[r2SCAN+rVV10 + transition-state theory with a kT/h prefactor] Si(001)/SiO2 system, Si dangling bond (backed by three Si, a centre of the Pb family) near the interface, 0.9 Å into the Si from interface 1, total charge 0, reaction: Si-H + H2O → Si-OH + H2 (remark: one path at one site in one model; not checked against measurements): base-10 logarithm of the reverse rate constant (s⁻¹) including zero-point energy at 125 °C = -12.4, base-10 logarithm of the reverse rate constant (s⁻¹) including zero-point energy at 400 °C = -1.8